First-principles data

ordered Sn0.5Si0.5F3 [C2/c]
functional: r²SCAN
calculated band gap: 5.52 eV

terbium disulfide [P21/c]
functional: r²SCAN
remark: 4f levels left out
calculated band gap: 0.63 eV

GaLaCaO4 [Pnma]
functional: r²SCAN
calculated band gap: 4.07 eV

InBi4Se7 [P-3m1]
functional: r2SCAN+rVV10
calculated band gap: 0.00 eV

GaZn2AgO4 [I-42m]
functional: r²SCAN
calculated band gap: 0.48 eV

Fe3O10P2 [P21/c]
functional: r2SCAN+U
calculated band gap: 0.99 eV

SrBi5O9 [P1]
functional: r2SCAN+rVV10
calculated band gap: 0.82 eV

CaV4O10 [Pmm2]
functional: r2SCAN+U
calculated band gap: 0.32 eV

Zn2VIO7 [Pc]
functional: r²SCAN
calculated band gap: 3.06 eV

CdCu2GeTe2Se2 [Fmm2]
functional: r2SCAN+rVV10
calculated band gap: 0.00 eV

W2MoTe6 [P-6m2]
functional: r2SCAN+rVV10
calculated band gap: 0.97 eV

Bi2BaO4 [C2/m]
functional: r2SCAN+rVV10
calculated band gap: 3.05 eV

ThFe4P12 [Im-3]
functional: r²SCAN
calculated band gap: 0.78 eV

alpha-cesium bifluoride
functional: r²SCAN
calculated band gap: 7.33 eV

P2TeSe6 [R3]
functional: r2SCAN+rVV10
calculated band gap: 1.52 eV

ZnCu2SiTe2S2 [C2]
functional: r²SCAN
calculated band gap: 1.11 eV